Ca3PtZn2 [Pnma] was studied in phonons alone in r2SCAN, at 300 K, where its electron MFP at 300 K from r²SCAN equals 4.6 nm.